compound; space group; case; method; remark; result
GaSnCsF6; P1, #1; -2.4% strain applied along the [001] axis; HSE06; doubtful: this method may have relaxed the cell to another structure than the given one; wavenumber of the lowest-lying optical phonon at the Brillouin zone centre (negative if imaginary) 18.05 1/cm
AlIn3As2P2; P3m1, #156; -; PET-OMat-S (machine-learned potential); -; wavenumber of the lowest-lying optical phonon at the Brillouin zone centre (negative if imaginary) 40.94 1/cm
A15 V3Pt; Pm-3n; +0.75% uniaxial strain along [110]; PBEsol; -; wavenumber of the lowest-lying optical phonon at the Brillouin zone centre (negative if imaginary) 89.95 1/cm
inverse perovskite InTi3N; -; +4.5% strain applied along the [001] axis; r2SCAN; -; wavenumber of the lowest-lying optical phonon at the Brillouin zone centre (negative if imaginary) 163.3 1/cm
CdHg2Zn2Se5; R3m; +1.2% biaxial strain in the (0001) plane; PBEsol; -; wavenumber of the lowest-lying optical phonon at the Brillouin zone centre (negative if imaginary) 19.06 1/cm
NiCuSb2; P-3m1; +2% biaxial strain in the (11-20) plane, other dimensions held; HSE06; -; wavenumber of the lowest-lying optical phonon at the Brillouin zone centre (negative if imaginary) 96.19 1/cm
ordered Mg0.4Cd0.6Se; R-3m, #166; strained +3.6% in shear between [1-100] and [11-20]; PBEsol; -; wavenumber of the lowest-lying optical phonon at the Brillouin zone centre (negative if imaginary) 29.29 1/cm
PdAuIn2; Fm-3m; -; BEEF-vdW; -; wavenumber of the lowest-lying optical phonon at the Brillouin zone centre (negative if imaginary) 67.66 1/cm
Bi2Ba2O2S3; C2/m, #12; -; MACE-MPA-0 (machine-learned potential); -; wavenumber of the lowest-lying optical phonon at the Brillouin zone centre (negative if imaginary) 19.97 1/cm
V4Al3; I4/mmm; -; PET-OMat-S (machine-learned potential); -; wavenumber of the lowest-lying optical phonon at the Brillouin zone centre (negative if imaginary) 132.7 1/cm
cinnabar (HgS); -; -1.6% (11-20) biaxial strain; PET-MAD-S 1.6+D3(BJ) (machine-learned potential); -; wavenumber of the lowest-lying optical phonon at the Brillouin zone centre (negative if imaginary) 40.70 1/cm
Li3PTeSe3; Cm; -0.75% biaxial strain in the (100) plane; r2SCAN; -; "wavenumber of the lowest-lying optical phonon at the Brillouin zone centre (negative if imaginary) 47.67 1/cm; average ε_∞ 5.240; isotropically averaged refractive index n(λ → ∞) 2.289"
Sr2Zn2BiSbF2; P4mm; -; PBEsol; -; wavenumber of the lowest-lying optical phonon at the Brillouin zone centre (negative if imaginary) 32.35 1/cm
stannite SnCdCu2S4; I-42m, #121; -1.2% strain applied along the [001] axis; PET-OMAD-S (machine-learned potential); -; wavenumber of the lowest-lying optical phonon at the Brillouin zone centre (negative if imaginary) 59.63 1/cm
Mg3Cu2Rh; P4/mmm, #123; -; HSE06; -; wavenumber of the lowest-lying optical phonon at the Brillouin zone centre (negative if imaginary) 101.9 1/cm
arsenopyrite-type IrN2; -; uniaxial [100] strain of +1.5%, laterally clamped; B3LYP+SOC; -; wavenumber of the lowest-lying optical phonon at the Brillouin zone centre (negative if imaginary) 171.1 1/cm
chalcopyrite Ga0.5Al0.5P; -; -; PBEsol; -; "wavenumber of the lowest-lying optical phonon at the Brillouin zone centre (negative if imaginary) 109.2 1/cm; isotropic average of the lattice thermal conductivity tensor at 300 K 39.88 W/m-K; phonon thermal conductivity κ_ph in the plane normal to c at 300 K 40.01 W/m-K; lattice thermal conductivity parallel to c (300 K) 39.61 W/m-K; mean κ_lat of the monoisotopic crystal at T = 300 K 40.52 W/m-K"
GaInPSb; P3m1, #156; -3% (0001) biaxial strain; PBEsol; -; wavenumber of the lowest-lying optical phonon at the Brillouin zone centre (negative if imaginary) 27.49 1/cm
Al2In3Sb2As3; R3m, #160; +2% strain applied along the [1-100] axis; N12; -; wavenumber of the lowest-lying optical phonon at the Brillouin zone centre (negative if imaginary) 31.51 1/cm
Al4NAs3; Amm2, #38; -; HSE06; -; wavenumber of the lowest-lying optical phonon at the Brillouin zone centre (negative if imaginary) 66.52 1/cm
HfSSe; P6_3mc, #186; -; HSE06+D3(BJ); -; wavenumber of the lowest-lying optical phonon at the Brillouin zone centre (negative if imaginary) 22.69 1/cm
Al3Cu2Ni; P-3m1, #164; -; PBEsol; -; "wavenumber of the lowest-lying optical phonon at the Brillouin zone centre (negative if imaginary) 113.3 1/cm; phonon-limited in-plane resistivity ρ_ab at 300 K 6.906 μΩ cm; phonon contribution to the c-axis resistivity at 300 K 7.579 μΩ cm; electron-phonon interaction constant lambda 0.259; electronic mean free path at T = 300 K 20.59 nm"
RbBrF; I4/mmm, #139; -; HSE06; -; wavenumber of the lowest-lying optical phonon at the Brillouin zone centre (negative if imaginary) 44.95 1/cm
ScGd3O; Pm-3m, #221; -2.4% (001) biaxial strain; r2SCAN; not the ground state; wavenumber of the lowest-lying optical phonon at the Brillouin zone centre (negative if imaginary) 80.99 1/cm
Ag2MnSiS3Se; Cm; -; r2SCAN; -; wavenumber of the lowest-lying optical phonon at the Brillouin zone centre (negative if imaginary) 39.80 1/cm
YSi; Cmcm; on the lattice of LuSi; HSE06; -; wavenumber of the lowest-lying optical phonon at the Brillouin zone centre (negative if imaginary) 169.4 1/cm
Ga2PtRh3; P2/m, #10; +1% (001) biaxial strain; MACE-MPA-0 (machine-learned potential); -; wavenumber of the lowest-lying optical phonon at the Brillouin zone centre (negative if imaginary) 44.50 1/cm
RhTi2; I4/mmm, #139; biaxially strained by -3.6% in the (001) plane, cell otherwise fixed; r2SCAN; -; wavenumber of the lowest-lying optical phonon at the Brillouin zone centre (negative if imaginary) 200.6 1/cm
ZnCd3Te3S; Pmm2, #25; uniaxial [001] strain of +2%, laterally clamped; PET-OMat-S (machine-learned potential); -; wavenumber of the lowest-lying optical phonon at the Brillouin zone centre (negative if imaginary) 32.45 1/cm
2H-GaS; -; -; HSE06+D3; -; wavenumber of the lowest-lying optical phonon at the Brillouin zone centre (negative if imaginary) 24.76 1/cm
SrSi2-type BaSi2; -; -; vdW-DF-C09; -; wavenumber of the lowest-lying optical phonon at the Brillouin zone centre (negative if imaginary) 56.70 1/cm
Al2In4AsSb5; P3m1, #156; +1% (0001) biaxial strain; PBEsol; -; wavenumber of the lowest-lying optical phonon at the Brillouin zone centre (negative if imaginary) 24.20 1/cm